First-principles data

Crystal  System  Functional  Lowest optical-branch frequency at the BZ center (negative for an imaginary mode) [cm-1]
B2 HfRu  +3% uniaxial deformation along [111], cell otherwise fixed  DFT (PBEsol)  151.8